Ta₂NbN₃ (space group P6̄m2) was studied in PBEsol, where its density equals 12.97 g/cm³, its mean distance to the nearest neighbour equals 2.213 Å, its lattice constant a equals 2.895 Å and its lattice constant c equals 17.53 Å.
CaZnO2 (space group P-4m2) was studied in LDA, where its density equals 4.178 g/cm³, its mean distance to the nearest neighbour equals 2.049 Å, its lattice constant a equals 3.456 Å, its lattice constant c equals 9.149 Å and its mean distance from the Ca site to its 4 nearest neighbours equals 2.194 Å.
Within LDA, Cr6ZnGeC2 (space group P4/mmm) is found to have a density of 7.327 g/cm³, a mean distance to the nearest neighbour of 2.036 Å, a lattice constant a of 3.772 Å, a lattice constant c of 7.551 Å and a mean distance from the Cr site to its 2 nearest neighbours of 1.887 Å.
Al₂SeS (space group P6̄m2) was studied in PBE+D3(BJ), where its density equals 2.982 g/cm³, its mean distance to the nearest neighbour equals 2.383 Å, its lattice constant a equals 3.638 Å, its lattice constant c equals 16.03 Å and its mean distance from the Al site to its 4 nearest neighbours equals 2.428 Å.
Within PBE, HgZnSeTe (space group R3m) is found to have a density of 6.553 g/cm³, a mean distance to the nearest neighbour of 2.585 Å, a lattice constant a of 4.398 Å and a mean distance from the Hg site to its 4 nearest neighbours of 2.750 Å.
ThGa₁₂ (space group Fm3̄m) was studied in r2SCAN, where its density equals 6.205 g/cm³, its mean distance to the nearest neighbour equals 2.458 Å, its lattice constant a equals 10.46 Å and its mean distance from the Ga site to its 5 nearest neighbours equals 2.490 Å.
Within r2SCAN, TaWVP₃ (space group Cm) is found to have a density of 9.659 g/cm³, a mean distance to the nearest neighbour of 2.426 Å, a lattice constant a of 8.535 Å, a lattice constant b of 3.239 Å, a lattice constant c of 6.460 Å and a β of the conventional cell of 101.7 °.
In the lab, CoIn2 (CuMg2 type, Fddd) shows a density of 8.68 g/cm³. CoIn₂ (space group I4/mmm) was studied in PBE, where its density equals 8.323 g/cm³, its mean distance to the nearest neighbour equals 2.727 Å, its lattice constant a equals 3.119 Å, its lattice constant c equals 11.84 Å and its mean distance from the Co site to its 12 nearest neighbours equals 2.858 Å.
As measured, ZrTe2 (P-3m1) has a density of 6.38 g/cm³ and a = 3.95, c = 6.63 Å (octahedral, metal-rich sample). ZrTe2 (space group P-3m1) was studied in PBEsol, where its density equals 6.731 g/cm³, its mean distance to the nearest neighbour equals 2.881 Å, its lattice constant a equals 3.872 Å, its lattice constant c equals 6.584 Å and its mean distance from the Zr site to its 6 nearest neighbours equals 2.881 Å.
Within PBEsol, Ba₂LiSbO₄ (space group P4/mmm) is found to have a density of 5.180 g/cm³, a mean distance to the nearest neighbour of 2.207 Å, a lattice constant a of 4.270 Å, a lattice constant c of 8.218 Å and a mean distance from the Sb site to its 6 nearest neighbours of 2.176 Å.
In experiments on MgS (F-43m), a = 5.62 Å (zincblende). In experiments on MgS (Fm-3m), the density is 2.7 g/cm³. MgS (space group F-43m) was studied in PBEsol, where its density equals 2.077 g/cm³, its mean distance to the nearest neighbour equals 2.446 Å, its lattice constant a equals 5.649 Å and its mean distance from the Mg site to its 4 nearest neighbours equals 2.446 Å.
Pd₄SiGe (space group P6̄m2) was studied in PBEsol, where its density equals 10.23 g/cm³, its mean distance to the nearest neighbour equals 2.535 Å, its lattice constant a equals 4.209 Å, its lattice constant c equals 5.568 Å and its mean distance from the Pd site to its first shell of neighbours equals 2.753 Å.